Computed values

## tetragonal LaAlGe (110) (I41md), 7.6 Å film
DFT-LDA results
vacuum work function: 3.79 eV

## tetragonal Ba2SrTi3O9 (P4mm), Va_O^{0} defect (site 4 of 6), 30-atom cell
DFT-LDA results
total magnetic moment per cell: 0.002 μB
maximum spin magnetic moment on a single atom: 0.001 μB

## Si-XII, Va_Si^{0} defect (site 1 of 2), under -1% of biaxial strain in the (0001) plane, 32-atom cell, from the pure elements
modified Tersoff (force field) results
E_form: -1.26 eV

## monoclinic Y6TaNbO14 (C2/m)
MACE-MPA-0 (machine-learned potential) results
Hill-averaged shear modulus GH: 86.14 GPa
E_VRH: 218.6 GPa
max. Γ phonon freq. (computed cell): 817.5 cm-1
polycrystalline Poisson's ratio ν (Hill average): 0.269
aggregate compressional wave velocity VP: 6.893 km s⁻¹
shear sound speed (polycrystalline): 3.876 km s⁻¹

## argutite (GeO2), (001) surface plane, 4.3 Å film
GGA-PBE results
calculated energy band gap: 0.60 eV
measured: bulk GeO2 (rutile, P42/mnm): band gap 4.68 eV

## trigonal PdInSn (11-20) (P3m1), 8.6 Å film
GGA-PBE results
mean NN distance: 2.690 Å
z_max − z_min of the slab's atomic positions: 6.975 Å
separation of the closest pair of atoms: 2.643 Å

## Ga2AlAsN2 (Pm)
PET-OMat-S (machine-learned potential) results
formation enthalpy: -0.38 eV per atom

## VCr2SeSTe4, neutral Te-on-Cr antisite (6-fold site) in a sheet, 27-atom cell
GGA-PBEsol results
remark: not the ground state; doubtful
geometric thickness (center to center of the outermost atoms): 3.937 Å
avg. 1NN radial relaxation around the defect (+ outward, − inward): 0.228 Å
maximum host-atom displacement Δr_max: 0.508 Å

## CoTiO3 (R-3), (0001) surface, 9.2 Å film
WC results
remark: doubtful: it includes the strain energy of another functional's geometry
surface energy per unit area: 1.16 J m⁻²

## InGaSSe, sheet
HSEsol results
remark: doubtful
IP: 6.65 eV

## PtInGa (F-43m), neutral Pt vacancy, 24-atom cell
GGA-PBEsol results
avg. 1NN radial relaxation around the defect (+ outward, − inward): -0.093 Å
maximum host-atom displacement Δr_max: 0.293 Å

## pyrite FeS2
GGA-PBE results
ρ_calc: 5.011 g/cm^3
mean NN distance: 2.219 Å
a: 5.418 Å
average distance from S to its 4 nearest neighbors: 2.245 Å
measured: density 5 g/cm³ (298 K), a = 5.42 Å (C2 (pyrite type), diffraction)

## hexagonal GaTe (P63/mmc)
PBE+D3(BJ) results
a: 4.073 Å
c: 16.65 Å
ρ_calc: 5.478 g/cm^3
mean NN distance: 2.563 Å
mean interlayer spacing ⟨d⟩: 8.327 Å
measured: a = 4.06, c = 16.96 Å (GaS type); GaTe (monoclinic, C2/m): density 5.44 g/cm³

## diamond-cubic Ge (Fd-3m), (111) surface, 13.3 Å film, hydrogen-capped
HSE06 hybrid DFT results
calculated energy band gap: 0.91 eV

## monoclinic Al2Ge2O7 (001) (C2/c), 9.1 Å film
PBE0@PBE results
calculated energy band gap: 6.14 eV

## Ca2MoWO8 (I-4)
r2SCAN meta-GGA results
remark: doubtful: it includes the strain energy of another functional's geometry
formation enthalpy: -2.81 eV per atom

## brookite (TiO2), (010) surface plane, 4.6 Å film
GGA-PBEsol results
calculated energy band gap: 3.39 eV
measured: bulk TiO2 (brookite, Pbca): band gap 3.2 eV (direct)

## monoclinic AlBN2 (010) (Cm), 4.1 Å film
GGA-PBEsol results
calculated energy band gap: 1.27 eV

## cubic Cd8Te6SeS (F-43m)
GGA-PBEsol results
volume: 32.2 Å³ per atom

## monoclinic MgNiCr2O8 (C2/m)
GGA-PBEsol results
ρ_calc: 3.780 g/cm^3
mean NN distance: 1.707 Å
a: 8.194 Å
length of lattice vector b: 5.459 Å
c: 6.186 Å
conventional unit-cell parameter β: 90.26 °

## FeB-type ZrSi (001), 10.6 Å film
WC results
remark: doubtful: it includes the strain energy of another functional's geometry
surface energy per unit area: 2.51 J m⁻²

## monoclinic LiSbSe2 (P21/m)
PET-OMat-S (machine-learned potential) results
remark: doubtful
formation enthalpy: -0.62 eV per atom

## LiAlS2 (P3m1), (11-20) surface, 9.4 Å film
GGA-PBE results
IP: 6.11 eV

## tetragonal HfSnO4 (P-421m), Va_Sn^{0} defect, 48-atom cell, from the pure elements
MACE-MPA-0 (machine-learned potential) results
E_form: 10.42 eV

## Ge3N4 (I-43d), neutral Ge vacancy, 28-atom cell, N-rich
rSCAN results
remark: doubtful: it includes the strain energy of another functional's geometry
E_form: 7.62 eV

## rhombohedral GeSi3 (R3m), Va_Si^{0} defect (next to 3 Ge and 1 Si), 28-atom cell
GGA-PBEsol results
avg. 1NN radial relaxation around the defect (+ outward, − inward): -0.305 Å
maximum host-atom displacement Δr_max: 0.370 Å

## Y2AsBr3 (P4/mmm)
WC results
volume: 29.6 Å³ per atom

## zinc-blende GaP (F-43m), neutral P vacancy, 32-atom cell
GGA-PBEsol results
remark: doubtful
total magnetic moment per cell: 0.331 μB
maximum spin magnetic moment on a single atom: 0.016 μB

## stishovite (SiO2), (100) surface plane, 8.4 Å film
PBEsol+D3(BJ) results
IP: 8.66 eV
measured: SiO2 (amorphous): ionisation energy 9.4 eV

## rhombohedral Cd5S2SeTe2 (11-20) (R3m), 4.3 Å film
LAK results
electron affinity (EA): 3.46 eV

## B2 MgAu
GGA-PBEsol results
average DOS within approximately ±0.2 eV of the Fermi level: 0.282 states/eV per atom
⟨vF⟩: 13.43 10⁵ m/s

## tetragonal SiSe2 (110) (I-42d), 8.5 Å film
HSE06@PBE results
IP: 6.83 eV